First-principles data

Formula; Symmetry; Functional; Net magnetic moment [μB per atom]
Cs2Mn4Sb3H; #38; r2SCAN+rVV10; 0.00
NaCo2S2; #139; DFT-r2SCAN; 0.00